r2SCAN+U run on PbCoHBP2O9 [P-1, No. 2] finished: hole mass (at 6° from a) = 4.5 m_e, hole mass (at 6° from the normal to the ac plane) = 15 m_e
r2SCAN+rVV10 run on K2TeBr2Cl4 [I4/m, No. 87] finished: hole mass (in the ab plane) = 2.7 m_e, hole mass (along c) = 0.79 m_e
r2SCAN meta-GGA run on CaAuF6 [P-1] finished: hole mass (along [111]) = 0.90 m_e, hole mass (at 10° from [11−1]) = 35 m_e
r2SCAN+rVV10 run on Li2PuSn3Se6 [C2/m, No. 12] finished: hole mass (at 13° from the normal to the ab plane) = 0.72 m_e, hole mass (at 13° from a) = 1.1 m_e, hole mass (along b) = 2.2 m_e